We ran HSE06 on r2SCAN geometries on an O atom (bonded to 1 Ga and 2 Zn; to 2 Ga and 2 Zn without the defect; 2.89 Å from the defect) at interstitial H (charge -1; as a hydroxyl; nearest metals Ga at 2.2 Å, Ga at 2.7 Å, Ga at 2.7 Å, Ga at 2.8 Å and In at 3.0 Å) in non-crystalline In–Ga–Zn oxide with [In]:[Ga]:[Zn] = 1:4:1 (remark: such values missed their lab check; a learned potential made the glass; metals trap two of the electrons, and in HSE06 such forms are almost never as stable as charge +1; includes a lasting rearrangement of the glass) and found that its C_Q(¹⁷O) is 4.92 MHz. We ran r2SCAN on r2SCAN+rVV10 geometries on a C atom (in C3H7O; bonded to 3 H and C; C-C 1.52 Å) of reacted iPrOH (split into C3H7O (on Si) and H (on N)) on pristine (0001) facet of β-phase Si3N4 (coverage 0.67 per nm²) (remark: the surface is metastable, as it has a lower form; other products may be lower) and found that its Bader effective charge of carbon in the ground state is 0.00 e, its Bader charge of C with the core hole (hole charge included) is -1.10 e and its extra electrons in the adsorbate's Bader volumes with the core hole relative to the ground state (overestimate of charge transfer) is 0.08.